Computed values

## RuO4(ads) → RuO3(ads) + O(ads) on the Ru(10-15) surface
harmonic transition-state theory on RPBE//rev-vdW-DF2 results
remark: it probably has a faster way to split
log10 of the forward rate constant in s⁻¹ (200 °C): 12.0
log10 of the forward rate constant in s⁻¹ (300 °C): 12.2
log10 of the forward rate constant in s⁻¹ (400 °C): 12.3
log10 of the backward rate constant in s⁻¹ (300 °C, per site at unit coverages): 2.4
log10 of the reaction probability per collision from the gas (300 °C): 0.0

## the reaction CH3CH(CH3)CH(CH3)CH3* → CH3CH(CH3)C(CH3)CH3* + H* on Ru/Si-terminated CsCl-type RuSi(110)
harmonic transition-state theory on optB88-vdW//rev-vdW-DF2 results
remark: the same calculation in rev-vdW-DF2 missed its lab check on barriers; the barrier may be too low, as DFT didn't follow the whole path
log10 of the forward rate constant in s⁻¹ (200 °C): -2.4
log10 of the forward rate constant in s⁻¹ (300 °C): 0.1
log10 of the forward rate constant in s⁻¹ (400 °C): 1.9
log10 of the backward rate constant in s⁻¹ (300 °C, per site at unit coverages): 5.4
log10 of the reaction probability per collision from the gas (300 °C): -10.4

## reaction dmap* → CH3N(CH3)CH2C(CH3)O* + H* on Ni-terminated δ-Ni2Si(100) (axes b < a < c), dmap: 1-dimethylamino-2-propoxide
harmonic transition-state theory on r2SCAN+rVV10//rev-vdW-DF2 results
remark: the same calculation in rev-vdW-DF2 missed its lab check on barriers
log10 of the forward rate constant in s⁻¹ (200 °C): 2.5
log10 of the forward rate constant in s⁻¹ (300 °C): 4.4
log10 of the forward rate constant in s⁻¹ (400 °C): 5.8
log10 of the backward rate constant in s⁻¹ (300 °C, per site at unit coverages): 7.2

## decomposition of chemisorbed or physisorbed AlCl2I to surface-bound AlCl2 and I on Al/Sc-terminated Al3Sc(111)
harmonic transition-state theory on rev-vdW-DF2 results
remark: this method missed its lab check on barriers
log10 of the forward rate constant in s⁻¹ (200 °C): 11.7
log10 of the forward rate constant in s⁻¹ (300 °C): 11.9
log10 of the forward rate constant in s⁻¹ (400 °C): 12.0
log10 of the backward rate constant in s⁻¹ (300 °C, per site at unit coverages): 10.4
log10 of the reaction probability per collision from the gas (300 °C): 0.0

## the reaction PO* → O* + P* on Mo(110)
harmonic transition-state theory on r2SCAN+rVV10//rev-vdW-DF2 results
remark: the same calculation in rev-vdW-DF2 missed its lab check on barriers
log10 of the forward rate constant in s⁻¹ (200 °C): 11.3
log10 of the forward rate constant in s⁻¹ (300 °C): 11.6
log10 of the forward rate constant in s⁻¹ (400 °C): 11.9
log10 of the backward rate constant in s⁻¹ (300 °C, per site at unit coverages): -5.5

## the reaction Rh(cyclo[CH2CHCHCHCHCH])(EtCp)* → Rh(EtCp)* + cyclo[CH2CHCHCHCHCH]* on Rh(111)
harmonic transition-state theory on optB88-vdW//rev-vdW-DF2 results
remark: the same calculation in rev-vdW-DF2 missed its lab check on barriers; an earlier saddle may be higher
log10 of the forward rate constant in s⁻¹ (200 °C): 6.5
log10 of the forward rate constant in s⁻¹ (300 °C): 7.6
log10 of the forward rate constant in s⁻¹ (400 °C): 8.4
log10 of the backward rate constant in s⁻¹ (300 °C, per site at unit coverages): 2.7

## reaction Ti(CH3CH(CH3)O)2N* → Ti(CH3CH(CH3)O)2* + N* on N/Ti-terminated TiN(100)
harmonic transition-state theory on r2SCAN+rVV10//rev-vdW-DF2 results
remark: the same calculation in rev-vdW-DF2 missed its lab check on barriers
log10 of the forward rate constant in s⁻¹ (200 °C): -17.9
log10 of the forward rate constant in s⁻¹ (300 °C): -12.5
log10 of the forward rate constant in s⁻¹ (400 °C): -8.7
log10 of the backward rate constant in s⁻¹ (300 °C, per site at unit coverages): 11.2

## reaction SiH2SiH2* → 2 SiH2* on Si-terminated hexagonal MoSi2(10-11)
harmonic transition-state theory on rev-vdW-DF2 results
remark: this method missed its lab check on barriers; the saddle has no imaginary mode on a rigid slab
log10 of the forward rate constant in s⁻¹ (200 °C): 7.5
log10 of the forward rate constant in s⁻¹ (300 °C): 8.5
log10 of the forward rate constant in s⁻¹ (400 °C): 9.2
log10 of the backward rate constant in s⁻¹ (300 °C, per site at unit coverages): 5.0

## SiClCH3* → CH3* + SiCl* on TiSi(210) (Si-term., b < c < a)
harmonic transition-state theory on RPBE//rev-vdW-DF2 results
log10 of the forward rate constant in s⁻¹ (200 °C): -2.0
log10 of the forward rate constant in s⁻¹ (300 °C): 0.7
log10 of the forward rate constant in s⁻¹ (400 °C): 2.5
log10 of the backward rate constant in s⁻¹ (300 °C, per site at unit coverages): 9.5

## dissociation of adsorbed AlI4 into AlI3* and I* on Al-terminated θ-CuAl2(001)
harmonic transition-state theory on RPBE//rev-vdW-DF2 results
remark: an adsorbate has partly split
log10 of the forward rate constant in s⁻¹ (200 °C): 11.1
log10 of the forward rate constant in s⁻¹ (300 °C): 11.3
log10 of the forward rate constant in s⁻¹ (400 °C): 11.4

## bond scission of adsorbed CH2NH2 that gives CH2* and NH2* on the Si-terminated (111) surface of NiSi2
harmonic transition-state theory on rev-vdW-DF2 results
remark: this method missed its lab check on barriers
log10 of the forward rate constant in s⁻¹ (200 °C): 3.1
log10 of the forward rate constant in s⁻¹ (300 °C): 4.8
log10 of the forward rate constant in s⁻¹ (400 °C): 6.0
log10 of the backward rate constant in s⁻¹ (300 °C, per site at unit coverages): 1.4

## SiH4(ads) → SiH3(ads) + H(ads) on the Cu(111) surface
harmonic transition-state theory on optB88-vdW//rev-vdW-DF2 results
remark: the same calculation in rev-vdW-DF2 missed its lab check on barriers
log10 of the forward rate constant in s⁻¹ (200 °C): 13.0
log10 of the forward rate constant in s⁻¹ (300 °C): 13.0
log10 of the forward rate constant in s⁻¹ (400 °C): 13.1
log10 of the backward rate constant in s⁻¹ (300 °C, per site at unit coverages): 8.8
log10 of the reaction probability per collision from the gas (300 °C): -0.9